DFT results

tetragonal MoFe4 in I4/m, No. 87 by MACE-MPA-0 (machine-learned potential) => shear modulus (Hill average) 73.68 GPa, Young's modulus (Hill average) 196.5 GPa, elastic constant C11 284.9 GPa, elastic constant C12 118.2 GPa, elastic constant C13 175.0 GPa, elastic constant C33 266.1 GPa
V2Sn in I4/mmm, -1% biaxial strain in the (100) plane by GAM => density of states within about 0.2 eV of the Fermi level 0.717 states/eV per atom, mean Fermi velocity 3.224 10⁵ m/s, energy relative to the unstrained cell 3.003 meV/atom, mean in-plane stress, positive in tension -2.648 GPa
tetragonal BaLaZr2O5 in P4/mmm, No. 123 by MACE-MPA-0 (machine-learned potential) => volume 15.8 Å³ per atom
cubic TiRuCu4 in F-43m, No. 216 by PET-MAD-S 1.6 (machine-learned potential) (remark: without LO-TO splitting) => highest zone-center phonon 390 cm⁻¹
rhombohedral ordered Mg0.8Zn0.2Te in R3m, No. 160 by PET-MAD-S 1.6 (machine-learned potential) => bulk modulus 37 GPa
tetragonal BeZnGe2Bi4 in I-4, No. 82 by PET-OMat-S (machine-learned potential) => bulk modulus 41 GPa
rhombohedral AuRhO2 in R-3m, No. 166, lattice parameters set to AuCoO2 values by M05 => computed smallest direct gap 3.903 eV
trigonal PtAu2 in P-3m1, No. 164 by DFT-PBEsol => resistivity from phonons at 300 K (in the basal plane) 3.633 μΩ cm, resistivity from phonons at 300 K (along c) 3.020 μΩ cm, electron-phonon coupling constant λ 0.176, electrons' mean free path at 300 K 31.47 nm
Ti4Pt4PbSi3 in I-42m by DFT-r2SCAN => lowest optical phonon at the zone centre (negative if imaginary) 94.99 cm⁻¹, mean lattice thermal conductivity at 300 K 14.10 W/(m K), lattice thermal conductivity across the c axis at 300 K 14.58 W/(m K), lattice thermal conductivity along the c axis at 300 K 13.14 W/(m K), mean lattice thermal conductivity at 300 K with a single isotope of each element 14.31 W/(m K)
trigonal Ag2GeSTe2 in P3m1, No. 156 by DFT-HSE06 => formation energy 0.00 eV per atom
hexagonal RbScO2 in P6_3/mmc, No. 194, uniaxially strained by +2% along [1-100] by CAM-B3LYP => lowest optical phonon at the zone centre (negative if imaginary) 67.57 cm⁻¹
rocksalt HfC in Fm-3m, No. 225 by WC => density of states within about 0.4 eV of the Fermi level 0.145 states/eV per atom
orthorhombic Ba2CdF6 in Immm, No. 71 by DFT-PBEsol => lowest optical phonon at the zone centre (negative if imaginary) 48.82 cm⁻¹, mean electronic relative permittivity 2.577, long-wavelength refractive index (mean over directions) 1.605
trigonal Al4NAs2P in P3m1, No. 156 by GFN1-xTB (tight binding) => volume 19.3 Å³ per atom
monoclinic Lu4N2O3 in C2/m, No. 12 by DFT-PBEsol => mean electronic relative permittivity 5.664, long-wavelength refractive index (mean over directions) 2.380
orthorhombic PbSi4C2Ge3 in Imm2, No. 44 by LAK (remark: doubtful: it includes the strain energy of another functional's geometry) => formation energy 0.35 eV per atom